First-principles data

TeO₂ in Fdd2 (biaxially strained by +3% in the (001) plane) was studied in DFT (PBEsol), where its energy relative to the unstrained cell equals 9.141 meV/atom and its mean in-plane stress, positive in tension equals 3.046 GPa.

SrAg₂S₂ in I4₁/amd (+2% strain along [110], no Poisson relaxation) was studied in DFT (PBEsol), where its energy relative to the unstrained cell equals 1.477 meV/atom and its uniaxial stress, positive in tension equals 1.014 GPa.

Sc₂PbSnO₆ in R3 (biaxially strained by +3% in the (0001) plane, cell otherwise fixed) was studied in r2SCAN meta-GGA, where its energy relative to the unstrained cell equals 27.27 meV/atom and its mean in-plane stress, positive in tension equals 10.48 GPa.

Within r2SCAN meta-GGA, wurtz-stannite MgCu₂SiSe₄ (-1.2% axial strain in the [010] direction) is found to have an energy relative to the unstrained cell of 0.677 meV/atom and a uniaxial stress, positive in tension of -0.821 GPa.

Within PET-OMat-S (machine-learned potential), Ta₅Rh in P4/mmm (biaxially strained by -2% in the (001) plane) is found to have an energy relative to the unstrained cell of 10.86 meV/atom and a mean in-plane stress, positive in tension of -5.018 GPa.

SrPdH₆ in R3̄m (-2.25% strain along [0001], no Poisson relaxation) was studied in DFT (PBEsol), where its energy relative to the unstrained cell equals 1.016 meV/atom and its uniaxial stress, positive in tension equals -1.492 GPa.

Within r2SCAN meta-GGA, Sr₆ZrO₈ in Fm3̄m (+4.5% strain along [111], no Poisson relaxation) is found to have an energy relative to the unstrained cell of 17.84 meV/atom and a uniaxial stress, positive in tension of 7.136 GPa.

Within EAM (force field), AuAg₃ in I4/mmm (biaxially strained by -2% in the (001) plane) is found to have an energy relative to the unstrained cell of 4.458 meV/atom and a mean in-plane stress, positive in tension of -2.254 GPa.

ordered Zr₀.₅Ti₀.₅O₂ in C2 (biaxially strained by +3% in the (001) plane, cell otherwise fixed) was studied in MS-PBEl, where its energy relative to the unstrained cell equals 22.37 meV/atom and its mean in-plane stress, positive in tension equals 8.426 GPa.

Within r2SCAN meta-GGA, AlN in Fm-3m (+1.2% biaxial strain in the (001) plane) is found to have an energy relative to the unstrained cell of 3.505 meV/atom and a mean in-plane stress, positive in tension of 5.784 GPa.

Within HSE06 hybrid DFT, D022 VAl₃ in I4/mmm (-0.8% axial strain in the [100] direction) is found to have an energy relative to the unstrained cell of 0.582 meV/atom and a uniaxial stress, positive in tension of -1.625 GPa.

tetragonal perovskite PbTiO₃ (-3.6% axial strain in the [100] direction) was studied in DFT (PBEsol), where its energy relative to the unstrained cell equals 5.355 meV/atom and its uniaxial stress, positive in tension equals -3.678 GPa.

Sb₂Se₂Te in R3m (+2.4% axial strain in the [11̄00] direction) was studied in rVV10, where its energy relative to the unstrained cell equals 3.016 meV/atom and its uniaxial stress, positive in tension equals 1.347 GPa.

AlSCl in P3m1 (+0.5% axial strain in the [11̄00] direction) was studied in DFT-LDA, where its energy relative to the unstrained cell equals 0.050 meV/atom and its uniaxial stress, positive in tension equals 0.413 GPa.

BC8 Si (biaxially strained by -1.6% in the (001) plane) was studied in Stillinger-Weber (force field), where its energy relative to the unstrained cell equals 2.571 meV/atom and its mean in-plane stress, positive in tension equals -1.421 GPa.

MgAg₂SnS₄ in P4̄2m (biaxially strained by -3% in the (001) plane, cell otherwise fixed) was studied in SOGGA, where its energy relative to the unstrained cell equals 18.47 meV/atom and its mean in-plane stress, positive in tension equals -4.529 GPa.